Computed values

Q: What does PBEsol give for the point defect Ge$_{As}$ in Ni$_5$SiAs [P4/mmm] (site fraction 1/4)?
A: The substitution energy is -0.07 eV.

Q: What does PBEsol give for Ruddlesden–Popper NaPrTiO$_4$ (1 0 0) (7.4 Å slab)?
A: The work function is 2.49 eV.